1. Sc2Ru3Ga3 (Pmmm, orthorhombic): r2SCAN meta-GGA average Bader charge of Sc 1.49 e, average Bader charge of Ru -0.96 e, average Bader charge of Ga -0.04 e
2. C12H16N4O6S (P21, monoclinic): r2SCAN+rVV10 nearest-neighbour H–O distance 0.98 angstrom, nearest-neighbour C–H distance 1.08 angstrom, nearest-neighbour C–O distance 1.24 angstrom, nearest-neighbour C–N distance 1.31 angstrom, nearest-neighbour C–S distance 1.74 angstrom
3. Cu7P12S9Br7 (P63mc, hexagonal): r2SCAN meta-GGA shear modulus of elasticity 12.6 GPa, Young's modulus of elasticity 32.5 GPa, Poisson coefficient 0.29, mass density 3.46 g/cc, B 23.8 GPa, A^U 0.33
4. KPb2BiCl8 (P2/m, monoclinic): r2SCAN+rVV10 occupied Bi 6s band center relative to the valence band maximum -9.29 eV, number of electrons in occupied 6p states per Bi atom 1.8, number of electrons in occupied 3p states per Cl atom 5.5, occupied Cl 3p band center relative to the valence band maximum -1.96 eV
5. LiFe4CrO8 (C2/m): HSE06 hybrid DFT calculated direct band gap 3.17 eV
6. Mg2Bi (I4/mmm, tetragonal): r2SCAN meta-GGA ω_p 3.31 eV, RMS Fermi velocity 7.10 ×10⁵ m/s, product of electrical resistivity ρ and carrier mean free path λ 33.4 ×10⁻¹⁶ Ω m², smallest principal plasma frequency 2.84 eV, maximum Drude plasma frequency 3.52 eV, ρ_0λ along the best axis 31.4 ×10⁻¹⁶ Ω m²
7. Pd3CrO6 (Cmmm, orthorhombic): r2SCAN meta-GGA Pd 4d partial density of states at the Fermi level per eV per Pd atom 0.11, Cr 3d partial density of states at the Fermi level per eV per Cr atom 0.083, O 2p partial density of states at the Fermi level per eV per O atom 0.046
8. ScHfAl2 (Cmmm, orthorhombic): r2SCAN meta-GGA CIE 1976 lightness 77, CIELAB a* 1, color parameter b* 3, C* 3
9. Ca8MgPd2 (C2/m, monoclinic): r2SCAN meta-GGA unscreened plasma energy of the conduction electrons 2.84 eV, smallest principal value of unscreened ħω_p 2.64 eV, first (lowest) plasmon energy 8.97 eV, plasmonic quality factor −ε_1/ε_2 at 633 nm 1.5, percentage of solar radiation absorbed by an opaque slab 30 %, T_lum (film thickness 10 nm) 56 %
10. C2PN3Cl4 (Cmcm, orthorhombic): r2SCAN+rVV10 electron density-of-states effective mass 8.7 m_e, 300 K effective density of conduction-band states N_C 6.4e+20 cm⁻³, splitting between the lowest and second-lowest conduction bands 0.00 eV, hole effective mass 2.1 m_e, hole density-of-states effective mass 3.6 m_e, N_V (300 K) 1.7e+20 cm⁻³
11. Sc4SiTe3 (I4/mmm, tetragonal): r2SCAN meta-GGA CIE 1976 lightness 66, CIELAB a* 1, color parameter b* -1, C* 2
12. Ni2AuSn4 (R-3m, rhombohedral): r2SCAN meta-GGA interband ε_2 at 3 eV 17, interband ε_2 at 5 eV 6.3